Crystal & System & Functional & Remark & Lower limit of log10 of the uptake rate on NiSi(010) over that on SiO2 (150 °C) & Lower limit of log10 of the uptake rate on NiSi(010) over that on SiO2 (250 °C) & Upper limit of log10 of the uptake rate on NiSi(010) over that on SiO2 (150 °C) & Upper limit of log10 of the uptake rate on NiSi(010) over that on SiO2 (250 °C) \\
\hline
bare NiSi(010), in the setting Pnma, whose b is the shortest axis versus amorphous SiO2 with 4.1 OH per nm² & initial uptake of tricarbonyl(trimethylenemethane)ruthenium after the inhibitor (dimethylamino)trimethylsilane (100 Pa; a full layer wherever it stays), precursor supplied at 10 Pa & transition-state theory on rev-vdW-DF2//r2SCAN+rVV10 (no better than guessing on published processes) & this method missed its lab check on sticking probabilities; first steps on ideal surfaces, not a film's selectivity; one patch of a glass that a learned potential made; the limits are for a further step that takes 1 s or no time; the reference surface relaxed to a lower form; the slab has a lower form; this approach missed its lab check on selectivity; uptake on NiSi(010) may be too low; uptake on SiO2 is rough & 35.8 & 26.4 & 41.1 & 35.2 \\